Simulation summary

[r2SCAN meta-GGA] O on N's site with added H near the interface of Si3N4 on the polar faces of GaN, interface 1 (Si3N4 on Ga-polar GaN(0001)), 1.4 Å into the GaN (remark: one site in one model; its depth differs with its charge; not checked against measurements): binding energy (positive if bound) relative to interstitial H 4.9 Å into the GaN (Fermi level at the VBM of GaN) = 0.76 eV, binding energy (positive if bound) relative to interstitial H 4.9 Å into the GaN (Fermi level at mid-gap of GaN) = 0.76 eV